r²SCAN+rVV10//rev-vdW-DF2 gives NH3(ads) on Mo(110) with an initial EtCp coverage of 2.3 per nm² (1.75 nm² surface supercell) (remark: the same calculation in rev-vdW-DF2 missed its lab check on clean surfaces) an adsorption energy ΔE_ads (exothermic negative) of -0.66 eV. RPBE//rev-vdW-DF2 predicts that the Ru(acac)3 adsorbate on the (10-15) face of Ru bearing an adlayer of 5.9 aluminum atoms per square nanometer (1.69 nm² cell, acac: acetylacetonate) (remark: the same calculation in rev-vdW-DF2 missed its lab check on clean surfaces) has an adsorption energy ΔE_ads (exothermic negative) of 0.31 eV.